Rh$_2$Pt$_3$(110) surface (#139), 5.8 Å slab by BEEF-vdW -> density of states within about 0.2 eV of the Fermi level 1.929 states/eV per atom
ScIrCoIn (F-43m) by GGA-PBEsol -> density of states within about 0.2 eV of the Fermi level 0.398 states/eV per atom, mean Fermi velocity 2.987 10⁵ m/s, shear modulus (Hill average) 75.45 GPa, Young's modulus (Hill average) 197.4 GPa, elastic constant C11 239.1 GPa, elastic constant C12 137.7 GPa
CoPdNi (#12) by HISS -> density of states within about 0.2 eV of the Fermi level 0.256 states/eV per atom, spin polarisation near the Fermi level -25.75 %, largest spin moment on one atom 2.319 μB
ZrTiAg (#107) by GGA-PBEsol -> density of states within about 0.2 eV of the Fermi level 0.732 states/eV per atom, mean Fermi velocity 3.304 10⁵ m/s, shear modulus (Hill average) 45.39 GPa, Young's modulus (Hill average) 120.7 GPa, elastic constant C11 178.0 GPa, elastic constant C12 63.93 GPa
FeIr2Rh (I4/mmm), (100) surface, 3.8 Å film by LDA -> density of states within about 0.2 eV of the Fermi level 1.582 states/eV per atom, spin polarisation near the Fermi level -5.06 %, largest spin moment on one atom 2.907 μB
NbZnGa(100) surface (#129), 3.7 Å slab by r²SCAN (remark: doubtful) -> density of states within about 0.2 eV of the Fermi level 0.643 states/eV per atom
MnCoGe(10$\bar{1}$0) surface (#194), 3.5 Å slab by r²SCAN -> density of states within about 0.2 eV of the Fermi level 0.643 states/eV per atom, spin polarisation near the Fermi level -31.28 %, largest spin moment on one atom 3.830 μB
Lu$_2$SnCl$_2$ (#164), two-dimensional crystal, layer count 2 by r2SCAN+D3(BJ) -> density of states within about 0.2 eV of the Fermi level 0.177 states/eV per atom
La6PtSe5 (C2/m), (010) surface, 12.8 Å film by GGA-PBEsol -> density of states within about 0.2 eV of the Fermi level 0.747 states/eV per atom
HfPtNiIn, (110)-oriented slab, t ≈ 9 Å, outermost In atoms replaced with Ga by r²SCAN -> density of states within about 0.2 eV of the Fermi level 0.635 states/eV per atom
HfTiMoNi, (110)-oriented slab, t ≈ 9 Å, outermost Ni atoms replaced with Pt by mTASK -> density of states within about 0.2 eV of the Fermi level 0.673 states/eV per atom
NbMo$_8$(110) surface (#139), 20.0 Å slab by GGA-PBEsol -> density of states within about 0.2 eV of the Fermi level 0.679 states/eV per atom
BaCaIrGa(11$\bar{2}$0) surface (#160), 8.6 Å slab by r2SCAN+D3(BJ)-ATM+SOC -> density of states within about 0.2 eV of the Fermi level 0.624 states/eV per atom
Ti$_4$TaN$_4$(100) surface (#87), 6.6 Å slab by HSE -> density of states within about 0.2 eV of the Fermi level 0.343 states/eV per atom
Fe$_8$N, (101)-oriented slab, t ≈ 8 Å, outermost Fe atoms replaced with Co by r²SCAN -> density of states within about 0.2 eV of the Fermi level 0.598 states/eV per atom, spin polarisation near the Fermi level -37.67 %, largest spin moment on one atom 3.026 μB
Hf$_2$IrPd(001) surface (#63), 8.6 Å slab by N12 -> density of states within about 0.2 eV of the Fermi level 0.720 states/eV per atom